Computed values

Crystal; Symmetry; Functional; Volume [Å³ per atom]
Ga3SbAs2; P3m1; r2SCAN+D3(BJ); 24.4